Calculated properties

Task: estimate the PBEsol result for ZnHg<sub>2</sub>MgSe<sub>4</sub> (space group R3m) (+1.6% uniaxial deformation along [0001]).
Answer: V/N 26.6 Å³/atom

Q: What does PET-OMat-S (machine-learned potential) give for Al<sub>5</sub>N<sub>2</sub>P<sub>2</sub>Sb (space group R3m) (+0.75% uniaxial deformation along [11-20])?
A: The V/N is 17.6 Å³/atom.

Task: estimate the MS1 result for Cu<sub>3</sub>SrBaO<sub>5</sub> (space group Amm2) ((001) in-plane biaxial strain of -2%).
Answer: theoretical bandgap energy 0.00 eV

Q: What does HSE06 give for Al<sub>3</sub>Ru<sub>2</sub> (space group I4/mmm)?
A: The density of states within about 0.2 eV of the Fermi energy is 0.192 states/eV per atom.